crystal & space group & case & functional & work function [eV] \\
\hline
TaWSe4 & Pmma & sheet, 2 layers & MS-B86bl & 5.28 \\